When MgAl2Se2S2 (P2) is calculated with r2SCAN+D3(BJ)-ATM, the ΔHf is -1.29 eV/atom.